Computed values

Compound, Space group, Case, Method, Remark, Result
La4AsP2N, Cmcm, -, r2SCAN+rVV10, -, V_zz at the N nucleus 0.76 ×10²¹ V/m²; quadrupole asymmetry parameter for nitrogen 0.54; unsigned quadrupole coupling constant (QCC) of N 0.375 MHz; highest zero-field quadrupole resonance frequency of the N nuclei 0.331 MHz
Zr3Cu2Ga4, C2/m, -, r2SCAN, -, CIE 1976 lightness 74; a* value -1; CIE 1976 b* coordinate 4; chroma C* 4
UB4O8, C2/c, -, HSE06, -, maximum absolute local magnetic moment on U (atomic-sphere integration) 1.74 Bohr magnetons
ScPt3Ga2, P63/mmc, -, r2SCAN, -, hyperbolic bandwidth 0.00 eV; mean interband ε″ (800–2500 nm) 35
KBaEuWO6, F-43m, -, r2SCAN, -, electron effective mass m* 5.20 m_e
CaAu2Al4, Pnma, -, r2SCAN, -, volume 18.5 A^3/atom
Hf2Co3Zn2, C2/m, -, r2SCAN, -, maximum ρλ over the transport axes 30.8 ×10⁻¹⁶ Ω m²; transport spin polarization P_t 88 %
KLiMn(CO3)(PO4), P21, -, r2SCAN+U, -, unsigned quadrupole coupling constant (QCC) of Li 0.157 MHz; highest zero-field quadrupole resonance frequency of the Li nuclei 0.082 MHz; V_zz at the Mn nucleus 1.51 ×10²¹ V/m²; quadrupole asymmetry parameter for manganese 0.54; unsigned quadrupole coupling constant (QCC) of Mn 12.1 MHz; highest zero-field quadrupole resonance frequency of the Mn nuclei 3.45 MHz
Cs3Sr2CaCl9, P-3m1, -, r2SCAN+rVV10 shifted to the HSE06 gap, -, n(0) 1.63; electronic dielectric constant 2.64; n at 589 nm 1.65; long-wavelength refractive-index anisotropy 0.000; birefringence at 589 nm 0.000; Abbe number 47
CeCuSn, P63mc, -, r2SCAN, -, d ln μ/d ln V of the magnetic moment μ 0.11; bulk modulus under hydrostatic loading 62.8 GPa
DyCoGa5, P4/mmm, -, r2SCAN, "metallic, and in good metals electrons carry most of the heat", κ_el at 300 K from the Wiedemann–Franz relation 53 W m-1 K-1; B/G 1.57; longitudinal sound velocity v_L 4.76 km/s; shear wave velocity 2.79 km/s; mean sound velocity v_m 3.09 km/s; Debye temperature 359 K; minimum phonon thermal conductivity 0.88 W m-1 K-1
K3Pr(PO4)2, P21/m, -, r2SCAN, -, B/G 2.33; longitudinal sound velocity v_L 4.95 km/s; shear wave velocity 2.58 km/s; mean sound velocity v_m 2.89 km/s; Debye temperature 353 K; minimum phonon thermal conductivity 0.95 W m-1 K-1
YZr5Ru6, Cmmm, 99Ru Mössbauer parameters, r2SCAN, -, mean IS (vs. metallic Ru) -0.07 mm/s
K3Tl3MnO8, R-3m, -, r2SCAN, -, electron effective mass m* 0.44 m_e
Mg5Al7O16, P2/m, -, r2SCAN, "metallic, and in good metals electrons carry most of the heat", B/G 2.13; longitudinal sound velocity v_L 9.35 km/s; shear wave velocity 5.02 km/s; mean sound velocity v_m 5.61 km/s; Debye temperature 785 K; minimum phonon thermal conductivity 2.4 W m-1 K-1
Y2MgRh4As3, P-4m2, -, r2SCAN, -, imaginary part of the interband dielectric function at 0.5 eV 54; imaginary part of the interband dielectric function at 0.75 eV 40; imaginary part of the interband dielectric function at 1 eV 33; imaginary part of the interband dielectric function at 1.25 eV 27; imaginary part of the interband dielectric function at 1.5 eV 18; imaginary part of the interband dielectric function at 2 eV 14